Q: What does PBEsol give for Ti4CoNi5Sn4 in I-42m, #121?
A: The E_f is -0.5 eV/atom.

Task: estimate the r2SCAN result for Li10N3Br in P-6m2, #187.
Answer: E_f -0.6 eV/atom

Task: estimate the r2SCAN result for PrMg4Zn in R3m, #160.
Answer: E_f -0.1 eV/atom

Task: estimate the r2SCAN result for KCaBi in F-43m.
Answer: E_f -0.6 eV/atom